Calculated properties

trigonal Nb-V-Au compound NbV$_2$Au$_9$ (space group P$\bar{3}$m1, #164) by HSEsol → electronic DOS in a window of about ±0.4 eV centered on the Fermi energy 0.445 states/eV per atom, DOS spin polarization near E$_F$ 9.56 %, maximum local spin moment 2.716 μB
trigonal Nb$_3$MoS$_5$Se$_3$ (space group P3m1, #156) by PBEsol → electronic DOS in a window of about ±0.4 eV centered on the Fermi energy 0.553 states/eV per atom
Mo3AsP2 (space group P-62c) by r²SCAN → electronic DOS in a window of about ±0.4 eV centered on the Fermi energy 0.406 states/eV per atom, highest zone-center phonon frequency of the computed cell 415.6 cm-1, mixing energy relative to MoP and MoAs in the P$\bar{6}$m2 structure 19.72 meV atom⁻¹
cubic Mg-Zn-Cd-Hg compound Mg$_4$ZnCd$_3$Hg$_4$ (space group P$\bar{4}$3m, #215) by r²SCAN → electronic DOS in a window of about ±0.4 eV centered on the Fermi energy 0.365 states/eV per atom
orthorhombic SnGe$_8$Pb$_3$ (space group Pmm2, #25) by LDA → electronic DOS in a window of about ±0.4 eV centered on the Fermi energy 0.140 states/eV per atom
AlB2-type zirconium boride by WC → electronic DOS in a window of about ±0.4 eV centered on the Fermi energy 0.104 states/eV per atom
triclinic Sn$_5$PbC$_4$Ge$_2$ (space group P1, #1) by PBEsol → electronic DOS in a window of about ±0.4 eV centered on the Fermi energy 0.122 states/eV per atom, Hill shear modulus 52.10 GPa, Young's modulus E in the Hill approximation 130.7 GPa, highest zone-center phonon frequency of the computed cell 566.8 cm-1, mixing energy relative to Pb$_3$C$_2$Ge and Sn$_3$C$_2$Ge in the Imm2 structure 4.601 meV atom⁻¹, Poisson's ratio (Voigt–Reuss–Hill average) 0.254
tetragonal Zn-Hf-Bi compound ZnHfBi (space group P4/nmm, #129) by HSE06 → electronic DOS in a window of about ±0.4 eV centered on the Fermi energy 0.353 states/eV per atom
orthorhombic magnesium lanthanum palladium silicide MgLaPdSi$_2$ (space group F222, #22) by HISS → electronic DOS in a window of about ±0.4 eV centered on the Fermi energy 0.206 states/eV per atom
tetragonal Ni$_4$SeO$_3$ (space group I$\bar{4}$2m, #121) by PBEsol → electronic DOS in a window of about ±0.4 eV centered on the Fermi energy 0.660 states/eV per atom, Hill shear modulus 31.46 GPa, Young's modulus E in the Hill approximation 88.51 GPa, highest zone-center phonon frequency of the computed cell 590.2 cm-1, mixing energy relative to NiO and NiSe in the P42/mmc structure 188.5 meV atom⁻¹, Poisson's ratio (Voigt–Reuss–Hill average) 0.407
Ga7N5As2 (space group R3m) by HSE06 → electronic DOS in a window of about ±0.4 eV centered on the Fermi energy 0.087 states/eV per atom
tetragonal Cu-Au-Sn compound CuAuSn (space group P4$_2$/mmc, #131) by LAK → electronic DOS in a window of about ±0.4 eV centered on the Fermi energy 0.338 states/eV per atom
monoclinic In$_2$Ga$_2$N$_3$As (space group Pm, #6) by HSE06 → electronic DOS in a window of about ±0.4 eV centered on the Fermi energy 0.075 states/eV per atom
orthorhombic Sc-Zn-Al compound Sc$_2$ZnAl (space group Cmmm, #65) by SOGGA → electronic DOS in a window of about ±0.4 eV centered on the Fermi energy 0.627 states/eV per atom
trigonal hafnium tantalum niobium carbide HfTa$_4$NbC$_6$ (space group P3m1, #156) by optB88-vdW → electronic DOS in a window of about ±0.4 eV centered on the Fermi energy 0.305 states/eV per atom
monoclinic Sc$_4$AsP$_2$Bi (space group P2/m, #10) by HSE06 → electronic DOS in a window of about ±0.4 eV centered on the Fermi energy 0.123 states/eV per atom, highest zone-center phonon frequency of the computed cell 318.9 cm-1
monoclinic yttrium lutetium oxide Y$_3$Lu$_5$O$_4$ (space group C2, #5) by r2SCAN+D3(BJ)-ATM → electronic DOS in a window of about ±0.4 eV centered on the Fermi energy 0.529 states/eV per atom
orthorhombic Sr-Sc-Pt-Zn compound SrScPt$_2$Zn (space group F222, #22) by PBEsol → electronic DOS in a window of about ±0.4 eV centered on the Fermi energy 0.538 states/eV per atom
orthorhombic lanthanum cobalt antimonide LaCo$_2$Sb$_2$ (space group Fmmm, #69) by PBEsol → electronic DOS in a window of about ±0.4 eV centered on the Fermi energy 0.694 states/eV per atom, DOS spin polarization near E$_F$ -26.00 %, highest zone-center phonon frequency of the computed cell 254.9 cm-1, maximum local spin moment 0.832 μB
orthorhombic SrRh$_2$GeAs (space group Fmm2, #42) by LDA → electronic DOS in a window of about ±0.4 eV centered on the Fermi energy 0.591 states/eV per atom
Ba3Lu2O7 (space group I4/mmm), +2% biaxial strain in the (110) plane by r2SCAN+D3(BJ)-ATM → electronic DOS in a window of about ±0.4 eV centered on the Fermi energy 0.940 states/eV per atom, energy relative to the unstrained structure 7.917 meV atom⁻¹, mean biaxial stress (tension positive) 3.507 GPa
cubic Nb-Bi compound Nb$_3$Bi (space group Pm$\bar{3}$n, #223) by LDA (VWN) → electronic DOS in a window of about ±0.4 eV centered on the Fermi energy 0.711 states/eV per atom
tetragonal Ta-Nb-W compound TaNb$_2$W$_3$ (space group P4/mmm, #123) by PBEsol → electronic DOS in a window of about ±0.4 eV centered on the Fermi energy 0.702 states/eV per atom
SrAuCuSi2 (space group F222) by vdW-DF-cx → electronic DOS in a window of about ±0.4 eV centered on the Fermi energy 0.324 states/eV per atom
indium monoantimonide-IV (space group Cmcm, #63), +2.4% uniaxial strain along [001] by WC → electronic DOS in a window of about ±0.4 eV centered on the Fermi energy 0.380 states/eV per atom
tetragonal Y$_8$Si$_5$C (space group I$\bar{4}$, #82), +1.2% biaxial strain in the (001) plane by WC → electronic DOS in a window of about ±0.4 eV centered on the Fermi energy 0.425 states/eV per atom
orthorhombic Au-Ag compound Au$_3$Ag (space group Fmmm, #69) by r2SCAN+SOC → electronic DOS in a window of about ±0.4 eV centered on the Fermi energy 0.278 states/eV per atom
monoclinic La$_3$SbBiAs (space group C2/c, #15), at 0.5 GPa by PBEsol → electronic DOS in a window of about ±0.4 eV centered on the Fermi energy 0.221 states/eV per atom
Ti$_3$AlCN MAX phase (space group P$\bar{3}$m1, #164) by r2SCAN+SOC → electronic DOS in a window of about ±0.4 eV centered on the Fermi energy 0.397 states/eV per atom
V3CN2 (space group Ima2), on the lattice of Ta3CN2 by BEEF-vdW → electronic DOS in a window of about ±0.4 eV centered on the Fermi energy 0.469 states/eV per atom
SrNi4O8 (space group R-3m) by r2SCAN+rVV10 → electronic DOS in a window of about ±0.4 eV centered on the Fermi energy 0.364 states/eV per atom, DOS spin polarization near E$_F$ 12.75 %, maximum local spin moment 1.647 μB
orthorhombic zirconium cobalt germanide Zr$_3$Co$_4$Ge$_4$ (space group Immm, #71) by SCAN+rVV10 → electronic DOS in a window of about ±0.4 eV centered on the Fermi energy 0.660 states/eV per atom